Calculated properties

crystal	system	theory	remark	infrared intensity (per cell, field normal to the surface) [km/mol]
SiO2(101) (α-cristobalite, 4.9 single silanols/nm²)	band of the O-H stretch of OH bonded to Si (one mode per cell) at the reacting site before the step O-SiMe3* + ZrCl4 → O-ZrCl3* + SiMe3Cl (earlier: SiMe3(NMe2) binds at O-H and loses NMe2 as HNMe2), 1.6 nm² cell	r2SCAN+rVV10	not checked against measurements	31